HBr-dosed m-WO3(001), initially clean, at an uptake of 5.5 HBr nm⁻², 1.08 nm² cell by r²SCAN+rVV10 (remark: from a provisional projection) => mean Br-W ICOHP (added Br bonded to 1 W) -3.49 eV, mean Br-W bond order ICOBI (added Br bonded to 1 W) 0.66